Calculated properties

Experimentally, NpSn3 (AuCu3 type, Pm-3m) has an ordered moment of 0.29 μB (for Np, from Mössbauer effect, not neutrons). Within DFT (LDA), NpSn$_3$ (P4/mmm) is found to have a density of states within about 0.4 eV of the Fermi level of 1.793 states/eV per atom and a largest spin moment on one atom of 3.625 μB.
Within DFT (LDA), NaCu$_2$VS$_4$ (P$\bar{4}$2m) is found to have a hole mass (harmonic mean over directions) of 0.794 m_e.